First-principles data

Within DFT-HSE06, RbLuSe2 (space group R-3m) is found to have a calculated bandgap of 2.79 eV.
Within PBE0, ZnSnF6 (space group R-3) is found to have a calculated bandgap of 7.11 eV.
UO2Cl2 (space group Pnma) was studied in DFT-HSE06, where its calculated bandgap equals 3.43 eV.
NbIO6 (space group P2_1/c) was studied in DFT-HSE06, where its calculated bandgap equals 3.16 eV.
CaPb2I6 (space group I-4m2) (start: r²SCAN) was studied in GW (G₀W₀@r²SCAN), where its calculated bandgap equals 2.86 eV.
Within HSE06+D3, K2LiBi (space group P63/mmc) is found to have a calculated bandgap of 0.78 eV.
NaYPo2 (space group I4_1/amd) was studied in r²SCAN+rVV10, where its calculated bandgap equals 1.15 eV.
YRhSi (space group Pnma) was studied in DFT-r2SCAN, where its calculated bandgap equals 0.00 eV.
K2Bi3F11 (space group Cm) was studied in DFT-r2SCAN, where its calculated bandgap equals 5.01 eV.
Na2PbCl6 (space group R-3) was studied in DFT-HSE06, where its calculated bandgap equals 2.91 eV.
Within DFT-HSE06, Cs2S2 (space group Immm) is found to have a calculated bandgap of 2.70 eV.
LaCu2 (space group P6/mmm) was studied in DFT-r2SCAN, where its calculated bandgap equals 0.00 eV.
antiperovskite Ba3SnO (space group Pm-3m) was studied in DFT-PBE, where its calculated bandgap equals 0.00 eV.
Ge3SiO8 (space group P2_1/c) was studied in DFT-HSE06, where its calculated bandgap equals 4.44 eV.
GaO(OH) (space group R3m) was studied in DFT-HSE06, where its calculated bandgap equals 5.64 eV. When GaO(OH) (α, Pnma) is measured, the optical gap is 5.27 eV (direct allowed transition, sol-gel dip-coated film on quartz, UV-VIS absorption).
Within DFT-HSE06, SrMg2N2 (space group P-3m1) is found to have a calculated bandgap of 2.91 eV.